Simulation summary

With DFT (PBEsol), we obtain for the band of the N-H stretch of weakly hydrogen-bonded NH bonded to two Si (the lower in wavenumber of 2 such; one mode per cell) at the reacting site before the step N-HfCl3* + NH3 → N-HfCl2(NH2)* + HCl (earlier: HfCl4 binds at N-H and loses Cl as HCl) on β-Si3N4(0001) with 6.0 NH2 and 6.0 NH per nm² (1.5 nm² cell) (remark: not checked against measurements) an IR intensity per cell with the field normal to the surface of 13 km/mol.
With rev-vdW-DF2, we obtain for the band of the bend of OH bonded to Si (mixed with the Si-O stretch of OH bonded to Si; the 3rd highest in wavenumber of 4 such; one mode per cell) at the reacting site after the step O-H* + Si(nPr)(OMe)3 → O-Si(nPr)(OMe)2* + MeOH on α-cristobalite SiO$_{2}$(101) surface with 4.9 single silanol groups per nm² (cell area 1.6 nm²) (remark: not checked against measurements; the product may have lower forms) an IR intensity per cell with the field normal to the surface of 85 km/mol.
Calculations on the band of the Si-H stretch of SiH bonded to three Si (2 modes per cell) at the reacting site before the step O-H* + O-MoO2Cl* → (O)2MoO2* + HCl (earlier: MoO2Cl2 binds at O-H and loses Cl as HCl) on Si(100)-(2×1), with one OH and one H on each dimer, and every OH on the same side of the row (1.2 nm² cell) with rev-vdW-DF2 (remark: not checked against measurements) yield an IR intensity per cell with the field normal to the surface of 21 km/mol.
Calculations on the band of the antisymmetric deformation of CH3 bonded to Al (2 modes per cell) at the reacting site after the step O-H* + O-AlMe2* → (O)2AlMe* + CH4 (earlier: AlMe3 monomer binds at O-H and loses Me as CH4) on amorphous InGaZnO4 with 6.9 OH per nm² (1.2 nm² cell) with r²SCAN+rVV10 (remark: not checked against measurements; one small patch, and a learned potential made the glass; noisy force constants; the product may have lower forms) yield an IR intensity per cell with the field normal to the surface of 2.1 km/mol.